First-principles data

[DFT-r2SCAN] TiRh6Ga [P4/mmm]: CIE 1976 lightness = 85, CIELAB a* = 2, CIELAB b* = 0.00, metric chroma C*ab = 2
[DFT-r2SCAN] La3PdPt2Pb3 [P-62m]: CIE 1976 lightness = 77, CIELAB a* = 2, CIELAB b* = 6, metric chroma C*ab = 7
[DFT-r2SCAN] TaW3Mo4 [Pmmm]: CIE 1976 lightness = 79, CIELAB a* = 3, CIELAB b* = -1, metric chroma C*ab = 3
[DFT-r2SCAN] Ir5Ga2Si [Pbam]: CIE 1976 lightness = 80, CIELAB a* = 0.00, CIELAB b* = -1, metric chroma C*ab = 1
[DFT-r2SCAN] ZnPt2O6 [P-31m]: CIE 1976 lightness = 51, CIELAB a* = -2, CIELAB b* = -7, metric chroma C*ab = 8
[DFT-r2SCAN] Nb15Rh [Pm-3m]: CIE 1976 lightness = 83, CIELAB a* = 2, CIELAB b* = 3, metric chroma C*ab = 3
[DFT-r2SCAN] Ta2NbC3 [Immm]: CIE 1976 lightness = 77, CIELAB a* = 2, CIELAB b* = 23, metric chroma C*ab = 23
[DFT-r2SCAN] RhCuZnIn [F-43m]: CIE 1976 lightness = 76, CIELAB a* = -2, CIELAB b* = 21, metric chroma C*ab = 21
[DFT-r2SCAN] Mo2FePt [P4/mmm]: CIE 1976 lightness = 83, CIELAB a* = 2, CIELAB b* = -1, metric chroma C*ab = 2
[DFT-r2SCAN] Mg2Rh2Si [P4/mbm]: CIE 1976 lightness = 76, CIELAB a* = 0.00, CIELAB b* = 4, metric chroma C*ab = 4
[r2SCAN+rVV10] Y8SiP3Te4 [R-3m]: CIE 1976 lightness = 61, CIELAB a* = 4, CIELAB b* = -3, metric chroma C*ab = 5
[DFT-r2SCAN] Hf2TiIn [I4/mmm]: CIE 1976 lightness = 79, CIELAB a* = -1, CIELAB b* = 4, metric chroma C*ab = 5
[DFT-r2SCAN] YCuGa2 [Cmcm]: CIE 1976 lightness = 80, CIELAB a* = -3, CIELAB b* = 6, metric chroma C*ab = 6
[DFT-r2SCAN] Ti5Fe6Al [Immm]: CIE 1976 lightness = 81, CIELAB a* = 0.00, CIELAB b* = -2, metric chroma C*ab = 2
[DFT-r2SCAN] Cu2Au2Sn [P4/mbm]: CIE 1976 lightness = 88, CIELAB a* = 0.00, CIELAB b* = 7, metric chroma C*ab = 7
[DFT-r2SCAN] SrNiPtGa2 [P4/nmm]: CIE 1976 lightness = 83, CIELAB a* = 2, CIELAB b* = 4, metric chroma C*ab = 4
[DFT-r2SCAN] Mn2BiTe [P-6m2]: CIE 1976 lightness = 79, CIELAB a* = -1, CIELAB b* = 8, metric chroma C*ab = 8
[DFT-r2SCAN] PtCu2Zn5 [I4/mmm]: CIE 1976 lightness = 85, CIELAB a* = 1, CIELAB b* = 11, metric chroma C*ab = 11
[DFT-r2SCAN] Y2IrGe [P21/m]: CIE 1976 lightness = 74, CIELAB a* = 1, CIELAB b* = 5, metric chroma C*ab = 5
[DFT-r2SCAN] YNiAl [Pnma]: CIE 1976 lightness = 80, CIELAB a* = 0.00, CIELAB b* = 3, metric chroma C*ab = 3
[DFT-r2SCAN] MgSn2 [R-3m]: CIE 1976 lightness = 86, CIELAB a* = -2, CIELAB b* = 2, metric chroma C*ab = 3
[DFT-r2SCAN] BaLaRuIn2 [P4/mmm]: CIE 1976 lightness = 73, CIELAB a* = -6, CIELAB b* = -1, metric chroma C*ab = 6
[DFT-r2SCAN] La6Ru2In [C2/m]: CIE 1976 lightness = 80, CIELAB a* = -2, CIELAB b* = 0.00, metric chroma C*ab = 2
[r2SCAN+rVV10] Ba2BiAs [Cmcm]: CIE 1976 lightness = 66, CIELAB a* = 0.00, CIELAB b* = -5, metric chroma C*ab = 5
[DFT-r2SCAN] Ca2AuGa3 [Fmmm]: CIE 1976 lightness = 84, CIELAB a* = -5, CIELAB b* = 16, metric chroma C*ab = 17
[DFT-r2SCAN] SrRhCuGe2 [I-4m2]: CIE 1976 lightness = 64, CIELAB a* = 10, CIELAB b* = -12, metric chroma C*ab = 16
[DFT-r2SCAN] ditungsten carbide (W2C) [P-31m]: CIE 1976 lightness = 77, CIELAB a* = 0.00, CIELAB b* = 1, metric chroma C*ab = 1
[DFT-r2SCAN] BaRh6Sb4 [P-6m2]: CIE 1976 lightness = 78, CIELAB a* = -4, CIELAB b* = 8, metric chroma C*ab = 9
[DFT-r2SCAN] La2In8Sn [P4/mmm]: CIE 1976 lightness = 88, CIELAB a* = 0.00, CIELAB b* = 2, metric chroma C*ab = 2
[DFT-r2SCAN] NiPtGe2 [Pmc21]: CIE 1976 lightness = 79, CIELAB a* = -1, CIELAB b* = 5, metric chroma C*ab = 5
[DFT-r2SCAN] La3Ru8B6 [Fmmm]: CIE 1976 lightness = 72, CIELAB a* = 2, CIELAB b* = -2, metric chroma C*ab = 3
[r2SCAN+rVV10] BaLaIr [R-3m]: CIE 1976 lightness = 66, CIELAB a* = 2, CIELAB b* = -3, metric chroma C*ab = 4